Computed values

## Ti$_{16}$Ge$_8$O$_{47}$Se (P1, #1)
HSE results
calculated E$_g$^dir: 4.29 eV
calculated band gap with SOC: 4.28 eV
ρ$_{calc}$: 2.55 g/cm³
formation energy with respect to competing phases: 56 meV/atom

## AlTi$_4$O$_2$(10$\bar{1}$0) surface (P6$_3$/mmc, #194)
r²SCAN results
WF: 3.58 eV